Computed values

rev-vdW-DF2//r²SCAN+rVV10 gives the reaction B-O-H* + InMe3 → B-O-InMe2* + CH4 (next cycle's ligand exchange; following O-H* + BCl3 → O-BCl2* + HCl and then O-BCl2* + H2O → O-BCl(OH)* + HCl and then O-BCl(OH)* + H2O → O-B(OH)2* + HCl; the grafted B is bonded to one O of the surface) on (101)-oriented alpha-cristobalite SiO2 with a silanol number of 4.9 OH/nm2 (all single silanols) (computational cell spanning 1.63 nm^2) (remark: not checked against measurements; other bonds change too) a ΔE_rxn (separated reactants → separated products) of -1.57 eV, an energy of reaction with all products still adsorbed, relative to the isolated reactants of -1.61 eV and a desorption energy of the gas-phase product of 0.03 eV.
DFT-PBEsol predicts that the band of the Si-N stretch of N bonded to two C and Si (mixed with the symmetric N-C stretch of CH3 bonded to N; one mode per cell) at the reacting site after the step SiMe3(NMe2) → SiMe3* + NMe2* on bare (0001) surface of β-Si3N4 (slab model with a cell area of 1.5 nm²) (remark: not checked against measurements; the product may have lower forms) has an infrared band strength per cell for out-of-plane polarisation of 3.1 km/mol.
r²SCAN+rVV10 gives the reaction Si-O + H2S → Si-SH + H-O of one molecule with one Si-O bond in amorphous carbon-doped silicon oxide (SiCOH) with a methyl/Si molar ratio of unity (represented by Si22C22O33H66) (for one representative 1.62 Å Si–O bond, attacked Si coordinated by 3 O and 1 C, leaving O by 2 Si, Si–O–Si angle 148°) (remark: the glass is a bond-switching model) a zero-point energy correction to the pre-reaction complex energy (relative to the free gas and the empty glass) of 0.06 eV and a ΔE_ZPE for the reaction (starting from the free gas and the empty glass) of 0.13 eV.
HISS gives a Si dangling bond back-bonded to three N atoms near the Si3N4/GaN(1-100) interface (4.5 Å into the a-Si3N4 from interface 1) (remark: one site in one model; the same calculation in HSE06 missed its lab check) a defect effective U parameter centered on charge state 0 of 0.18 eV.
r²SCAN on r²SCAN+rVV10 geometries gives a C atom (bonded to 2 O and C) of intact adsorbed acetic acid on HfO2(001) (monoclinic, fluorinated, bridging F: 7.6 nm⁻²) (areal coverage of 0.95 per square nanometer) (remark: one of several forms of this termination; the surface is metastable, as it has a lower form; less sure, as electrons probably drifted into a level that the hole pulls down) a final-state Bader charge of C, including the core-hole charge of 0.46 e and an increase in the adsorbate's Bader electron population with the core hole (an overestimate of the charge transfer) of 0.21.
ωB97M-V/SMD//B3LYP-D4 with no outer waters and a literature proton hydration energy predicts that the aqueous equilibrium [La(C2H7O7P2)(H2O)7]²⁺ ⇌ [La(C2H6O7P2)(H2O)6]⁺ + H2O + H⁺ (ligand, in any protonation state: 1-hydroxyethane-1,1-diphosphonate) (remark: this method missed its lab check; the method's mean absolute error on like measurements is 4.1 log units) has a −log Ka at 25 °C of -2.2 and a standard reaction Gibbs energy at 25 °C of -12.8 kJ/mol.
r²SCAN+rVV10 gives the reaction Al-O + HF → Al-F + H-O of one molecule with one Al-O bond in amorphous LaAlO3 (at one 1.79 Å bond picked as typical, with the attacked Al bonded to 4 O, and the leaving O to 2 Al and 1 La at angles of 93° and 126° to the bond, in the product) (remark: a learned potential made the glass; other bonds change too; the molecule falls apart with no barrier; the attacked bond doesn't fully break) an Al–O distance for the scissile bond (attacked to departing atom) of 2.12 angstrom, an Al–F distance (attacked atom to the molecule's F) of 1.79 angstrom, a separation between the incoming molecule's F and the transferred H of 2.16 angstrom and a d(O_leaving–H_transferred) of 1.00 angstrom.
DFT-PBEsol predicts that a single adsorbed copper atom on (111)-oriented silver strained 1.5% in biaxial tension (remark: not checked against measurements) has an activation energy for adatom hopping along the easiest direction of 0.091 eV.
HISS predicts that an N vacancy near the interface of SiO2 on Si3N4 (model 2) (distance to interface 2 = 2.2 Å, in a-Si3N4, Si coordination number 3) (remark: one site in one model; shallow levels aren't counted; the defect moves or rebonds away from this site) has a most stable defect charge state with the Fermi energy at the amorphous Si3N4 valence-band edge of 3 e and a thermodynamically stable charge state for EF at the a-Si3N4 CBM of -3 e.
PBEsol on HSE06 geometries predicts that the F(C)-Al(Si) associate in 4H-carborundum (4H polytype, charge +1, spin 1/2, on the hexagonal site of Si and the quasi-cubic site of C, about Cs symmetry, nucleus: F with 1 Si at 1.77 Å and 1 Al at 1.95 Å, part of the defect, 2.48 Å from the atom with the most spin) (remark: this charge is never the stable one; in a test radical the isotropic part was over 25% off the all-electron value) has a ¹⁹F isotropic hyperfine interaction A_iso of 1603 MHz and a ¹⁹F axial hyperfine parameter (A∥ − a_iso)/2 of 57.6 MHz.
r²SCAN+rVV10 predicts that sphalerite-type GaN with Zn and Ge occupying 16.7% and 16.7% of the cation sublattice, respectively (cell and ions relaxed to zero stress, single Ga32Zn8Ge8N48 SQS cell) has an average QTAIM atomic charge of Ga of 1.66 e, an average QTAIM atomic charge of Ge of 2.06 e, an average QTAIM atomic charge of Zn of 1.11 e and an average QTAIM atomic charge of N of -1.63 e.
r²SCAN+rVV10 gives polar orthorhombic (Pca21) ZrO2 with Al on 6.25% of the cation sites and Ta on 6.25% of the cation sites ((001) film at 0% biaxial strain, one quasi-random Zr28Al2Ta2O64 cell, uniform polarization reversal with the polar and spacer layers swapping roles) (remark: not checked against measurements) a polarisation switching barrier of 32.1 meV per formula unit, an energy of the switched state relative to the initial state, with the dopant sites unchanged of 9.0 meV per formula unit and a spontaneous polarization Ps (half the switched charge along c) of 46.5 μC/cm².